DFT (r2SCAN) predicts that Al-site Ni at the [1-10] symmetric tilt Σ3 (112) grain boundary in CsCl-type RhAl (solute on the Al site 1.3 Å away from the interface plane, boundary area of 0.87 nm² per solute atom) (remark: not checked against measurements) has an energy change on moving the solute from a substitutional site in bulk RhAl to the segregation site of -0.25 eV.